We ran PBEsol on Cr2SeTe in Amm2 (-2.25% biaxial strain in the (100) plane) and found that its D(E) averaged from about 0.4 eV below to about 0.4 eV above EF is 0.699 states/eV per atom, its largest on-site spin moment is 3.082 Bohr magnetons, its strain-induced change in total energy is 4.460 meV per atom and its average in-plane normal stress (+ tensile, − compressive) is -1.580 GPa. When NiRu₃Si₈ in Pm3̄m is calculated with LAK, the D(E) averaged from about 0.4 eV below to about 0.4 eV above EF is 0.411 states/eV per atom. When Ti3AlGe2 in P63/mmc is calculated with r2SCAN, the D(E) averaged from about 0.4 eV below to about 0.4 eV above EF is 0.494 states/eV per atom. We ran r2SCAN on AuPd9In2 in Cmmm (at 6 GPa) (remark: doubtful) and found that its D(E) averaged from about 0.4 eV below to about 0.4 eV above EF is 0.701 states/eV per atom. We ran r2SCAN on ZrTi₅N₆ in C2/m and found that its D(E) averaged from about 0.4 eV below to about 0.4 eV above EF is 0.389 states/eV per atom. When Co₆TiSiGe₅ in P6mm is calculated with PBEsol, the D(E) averaged from about 0.4 eV below to about 0.4 eV above EF is 0.772 states/eV per atom, the spin polarization near EF is -0.30 % and the largest on-site spin moment is 0.129 Bohr magnetons. We ran LDA on LiPdGa₂ in P4/mmm (P4/mmm ordering, 67% unlike pairs) and found that its D(E) averaged from about 0.4 eV below to about 0.4 eV above EF is 0.336 states/eV per atom. When HfW₃Mo₂N₆ in C2/m (at p = 2 GPa) is calculated with PBE, the D(E) averaged from about 0.4 eV below to about 0.4 eV above EF is 0.375 states/eV per atom. When Li₆CoMnN₄ in I222 (under biaxial strain of +0.75% in the (001) plane) is calculated with r2SCAN+rVV10 (remark: doubtful), the D(E) averaged from about 0.4 eV below to about 0.4 eV above EF is 0.406 states/eV per atom. We ran PBEsol on YSn₂ in Cmce (in the unit cell of YPb₂) and found that its D(E) averaged from about 0.4 eV below to about 0.4 eV above EF is 0.682 states/eV per atom. We ran LDA on Ba2Pt5Pd5 in Cmmm (-0.75% biaxial strain in the (001) plane) and found that its D(E) averaged from about 0.4 eV below to about 0.4 eV above EF is 0.732 states/eV per atom. We ran r2SCAN on PtPdSi2 in P21/m and found that its D(E) averaged from about 0.4 eV below to about 0.4 eV above EF is 0.241 states/eV per atom.